Calculated properties

compound & symmetry & system & theory & remark & result \\
\hline
Ti$_3$O & No. 163 & r2SCAN lattice parameters and atomic positions & HSE06 hybrid DFT & - & ρ₀λ product along a (constant mean free path approximation) 66.8 ×10⁻¹⁶ Ω m²; c-axis ρ₀λ figure of merit in the constant-mean-free-path approximation 30.3 ×10⁻¹⁶ Ω m²; ρλ (constant λ, from direction-averaged σ) 47.7 ×10⁻¹⁶ Ω m² \\
non-crystalline InGaZnO$_4$ formed by cooling at 270 kelvin per picosecond & - & H atom (of a hydroxyl; nearest O at 1.006 and 1.55 Å; its O has Zn at 1.99 Å (which has 4 O), In at 2.17 Å (6 O), In at 2.45 Å (6 O)) at interstitial H (charge -1; as a hydroxyl; nearest metals Ga at 2.5 Å, Zn at 2.6 Å, Zn at 2.7 Å, In at 2.7 Å and Zn at 2.8 Å) & LAK on r2SCAN geometries & such values missed their lab check, which had only other elements; a learned potential made the glass; it may ionize in a larger cell; metals trap two of the electrons, and in HSE06 such forms are almost never as stable as charge +1; includes a lasting rearrangement of the glass & ²H C_Q 0.173 MHz; asymmetry parameter of the nuclear quadrupole interaction 0.03 \\
a-HfO$_2$ with an OH site density of 6.7 sites/nm² & - & reaction O-H* + MoO2Cl2 → O-MoO2Cl* + HCl at a full inhibitor layer of trimethoxy(propyl)silane (bound by Si(nPr)(OMe)3 + H* → SiC5H13O2* + CH4O; 2.5 per nm²), less one molecule per cell,, surface cell area 1.19 nm² & HSE06-D3(BJ)//r2SCAN+rVV10 & not checked against measurements; one patch of a glass that a learned potential made & reaction energy from the separated reactants to the adsorbed products -1.26 eV \\
wet-etch step in which aqueous OH⁻ breaks the Si-Ge bond of the SiGe cluster model SiH(GeH$_3$)$_2$-GeH$_3$ & - & associative attack at 1 molar etchant, with 3 more water molecules included explicitly & ωB97M-V/SMD//B3LYP-D4 & this method missed its lab check & relative Gibbs energy of the pre-reactive complex (25 °C, separated reactants as zero) 33.1 kJ/mol; Gibbs free energy of the first transition state (Si-O bond formation) relative to the separated reactants at 25 °C 54.6 kJ/mol; free energy of intermediate 1 (adduct) at 25 °C with respect to the separated reactants 28.7 kJ/mol; Gibbs free energy of the second intermediate (bond cleaved, new group on the central atom) relative to the separated reactants at 25 °C 23.2 kJ/mol; ΔG‡ for H transfer via TS3 measured from the separated reactants at 25 °C 29.4 kJ/mol; Gibbs energy ΔG of the post-reactive complex relative to the reactants at infinite separation (25 °C) -43.7 kJ/mol \\
titanium at the [1-10] tilt Σ11 (332) symmetric coincidence-site-lattice grain boundary in FCC Cu & - & 1 solute atom per 1.20 nm² & GGA-PBEsol & only its sign in r2SCAN was checked against measurements & Rice-Wang change in cleavage work per impurity atom (negative when embrittling), impurity at its minimum-energy site on either cleaved surface 0.14 eV \\
Mo(110)-(2×1) with 0.5 ML of O in threefold hollow sites & - & surface O atom (bonded to 3 Mo, and to Ga of the adsorbate; 0.2 Å above the adsorbate-free surface's top heavy atom; one of 2 alike) beside reacted GaEt3 (split into C4H10Ga (on O) and C2H5 (on Mo)), surface concentration Γ = 0.89 nm⁻² & r2SCAN on r2SCAN+rVV10 geometries & other products may be lower & ground-state Bader charge of O -1.21 e; Bader charge of O with the core hole (hole charge included) -0.81 e; max–min spread in initial-state O 1s chemical shifts among like atoms 0.14 eV \\
interstitial C at the coincidence interface of C54 TiSi2(001) with Ti-terminated TiN(111) & - & one solute atom per 1.38 nm², matched at 7:19 surface cells, rotated by 4.2°, TiN strained by -3.1% and -3.6%, with a the shortest axis and c the longest & r2SCAN meta-GGA & not checked against measurements; an idealized interface, with no sites tried inside the TiN; may not be fully relaxed; the host has moments that may be an artifact; the interface was relaxed in a higher electronic state; the conductor would break within itself first & free surface segregation energy, bulk TiSi$_2$ interstitial site → TiSi$_2$ fracture surface (negative when surface-bound) -2.44 eV \\
methylated amorphous SiO2 (a model of SiOCH), with 2.8 Si-CH3 and 1.4 OH per nm² & - & reaction BuPO3H2 → O2P(OH)Bu* + H* (by O-H scission, opening one of the surface's Si-O bonds; BuPO3H2 = butylphosphonic acid), 1.45 nm² cell & rev-vdW-DF2//r2SCAN+rVV10 & not checked against measurements; one patch of a glass that a learned potential made; the slab may have a lower form & reaction energy from the separated reactants to the adsorbed products -0.54 eV \\
cubic diamond (C) & - & Cl on a lattice site, q = +2, 1 unpaired spin, defect density 1e20 cm⁻³, without phonon-carrier scattering & HSE06 (partly with r2SCAN force constants) + T-matrix and Boltzmann transport & the same calculation in r2SCAN missed its lab check on dopants that give free carriers; leaves out scattering by the defect's spin or reorientation; from a small supercell, whose images affect the defect strongly; the force constants are rough & κ$_L$ (300 K, defect mass perturbation only) 991 W/m-K; lattice thermal conductivity at 300 K with defect scattering from force-constant changes only 692 W/m-K \\
the reaction Ru(chd)(CO)3* + O* → Ru(cyclo[CH2CHCHCHCHCH])(CO)3* + OH* on Ru(10-11) & - & chd: 1,3-cyclohexadiene & RPBE//rev-vdW-DF2 & a lower path, on which other bonds change too, may exist & E$_a$ relative to separately adsorbed reactants 1.74 eV \\
OH⁻ attack on Si(SiH$_3$)$_3$–F (molecular model of silicon after a halogen etch) in water with rupture of the Si–F bond & - & associative attack at 1 molar etchant, with 2 more water molecules included explicitly & ωB97M-V/C-PCM//B3LYP-D4 & this method missed its lab check; the change with temperature is unreliable; rough, as its top isn't a saddle & base-10 logarithm of the per-bond Eyring rate in s⁻¹ at 80 °C and an etchant concentration of 1 mol L⁻¹ 5.7 \\
reaction Al(C$_2$H$_5$)$_3$* + IrCl(CO)$_3$* → Al(C$_2$H$_5$)$_3$Cl* + Ir(CO)$_3$* on the Al/Ir-terminated IrAl(110) surface & - & - & r2SCAN+rVV10//rev-vdW-DF2 & the same calculation in rev-vdW-DF2 missed its lab check; a bond is so stretched that an adsorbate may be little more than its pieces; the barrier may be far too high, as the path may not begin at the reactant's lowest pose; no saddle was found on the path & maximum energy along the proposed reaction path, relative to the separately adsorbed reactants 0.36 eV \\
C diffusing outward at the Rh(100) surface & - & absorbed C (up to 2.15 Å deep) to adsorbed, each in its lowest-energy site, 1.7 atoms/nm² & rev-vdW-DF2 + harmonic transition-state theory & - & log10 k (k in s⁻¹) at 200 °C 7.5; log10 k (k in s⁻¹) at 300 °C 8.5; log10 k (k in s⁻¹) at 400 °C 9.2 \\
bare TiN(100) & - & N atom (bonded to 2 H and C, and to Ti of the surface) of intact adsorbed BuNH2, coverage 0.86 per nm² & PBEsol ΔSCF on r2SCAN+rVV10 geometries & not checked against measurements; the hole is probably overscreened in this small cell & core-level N 1s binding-energy shift (relative to N bonded to 2 H and C in gaseous BuNH2, after adding the adsorbate-free surface's work function) -1.20 eV \\
zinc- and zirconium-codoped wurtzite AlN, with 12.5% and 12.5% of cation sites occupied, respectively & - & fully relaxed, one Al$_{36}$Zn$_6$Zr$_6$N$_{48}$ SQS, uniform switching through the layered hexagonal (P6_3/mmc) structure & r2SCAN+rVV10 & not checked against measurements & ΔE$_{sw}$ (switching barrier) 170.4 meV per formula unit; energy of the polarization-reversed state with respect to the starting state, for a fixed dopant arrangement -8.1 meV per formula unit; half of the polarisation reversal 2P_s along the c-axis 120.6 μC/cm2 \\
Cl/Si(100)-(2×1) (1 ML, one Cl per dimer atom) & - & surface Cl atom (bonded to Hf of the adsorbate; 0.9 Å below the adsorbate-free surface's top heavy atom) beside reacted Hf(OMe)4 (turned into C4H12Cl2HfO4 (with Cl2 from the slab, on Si)), surface concentration Γ = 0.85 nm⁻² & r2SCAN on r2SCAN+rVV10 geometries & other products may be lower & ground-state Bader charge of Cl -0.70 e; Bader charge of Cl with the core hole (hole charge included) -0.03 e \\
amorphous Si4O5N2 & - & one HCl molecule, at one cell's lowest site, centred 2.81 Å from the nearest atom of the undisturbed glass, closest contact H to O 1.69 Å & rev-vdW-DF2 on r2SCAN+rVV10 geometries & not checked against measurements; a learned potential made the glass; for the intact gas, which may also react with the glass & solution energy (relative to the free gas, negative if bound) -0.13 eV \\
β-Si$_3$N$_4$ & - & Si-site In, q = -1, without phonon-carrier scattering, orientational average & HSE06 (partly with r2SCAN force constants) + T-matrix and Boltzmann transport & the same calculation in r2SCAN missed its lab check on dopants that give free carriers; the defect's scattering is probably a little low; may not be converged in the phonon mesh; rough, as it's largely extrapolated to long waves; this method makes the pure crystal's conductivity far too high & κ$_L$ at 300 K with 1 × 10²¹ defects/cm³ 21.5 W/m-K \\
gaseous PMe2(NHtBu) & - & name: (tert-butylamino)dimethylphosphine & ωB97X-D3(BJ) & - & Hirshfeld charge on P 0.14 e; stockholder (Hirshfeld) charge on each methyl ligand -0.04 e; Hirshfeld charge on the tert-butylamido ligand -0.06 e \\